First-principles data

LiZnP (space group F-43m) by G₀W₀@r2SCAN -> calculated difference between the direct and fundamental G0W0 band gaps without excitonic effects 0.67 eV
monoclinic Pd8Fe3 (space group C2/m) by DFT-r2SCAN -> second-highest principal plasma energy divided by the highest 0.98, planar-surface αs 32 %, luminous transmittance in daylight (10 nm film) 15 %, Q_LSP (−ε′/ε″) at 633 nm 0.33, power reflection coefficient at 633 nm 67 %, 633 nm reflectivity contrast between light polarizations 4 points
NaCuSe2 (space group Pnnm) by AMSET without the carriers' screening of phonons (r2SCAN's bands fitted to HSE06's, with spin-orbit coupling) -> AMSET-predicted Seebeck coefficient α at 600 K for 10¹⁹ cm⁻³ electron doping -517 μV/K, Fröhlich scattering rate for electrons in the pristine material at 600 K 95.8 per ps
tetragonal Be2Ta3 (space group P4/mbm) by derived from Eliashberg theory (on r2SCAN's linear response, with PBEsol's spin-orbit correction) -> Jd (clean limit) 25 MA/cm²
orthorhombic ZnCd2Te2S (space group Cmc21) by r2SCAN+rVV10 -> K0 52 GPa
hexagonal SrAlBO3F2 (space group P-62c) by DFT-r2SCAN -> calculated minimum vertical gap between the valence and conduction bands 7.23 eV
orthorhombic W5Ta7 (space group Cmmm) by DFT-r2SCAN -> mass density 17.80 g cm⁻³, energy above the convex hull of competing phases 26 meV/atom, E_coh per atom 8.00 eV/atom, electronic DOS g(EF) 0.80 per eV per atom
orthorhombic Pt8Ca2Si(151) (space group Amm2) by DFT-r2SCAN -> specific surface energy 1.50 J/m^2
wurtzite GaN (space group P63mc) by DFT-r2SCAN -> E_f -0.65 eV/atom [measured: formation enthalpy -37.7 kcal/mol (standard heat of formation extracted from N2 equilibrium pressure curve, equilibrium N2 pressure)]
rhombohedral InBi3S6 (space group R3m) by optB86b-vdW -> mass density 6.16 g cm⁻³, energy above the convex hull of competing phases 28 meV/atom
NaSr3 (space group Pm-3m), (211) surface by DFT-r2SCAN -> specific surface energy 0.37 J/m^2
scheelite-type TcKO4 by DFT-r2SCAN -> magnetic moment 0.00 Bohr magnetons per atom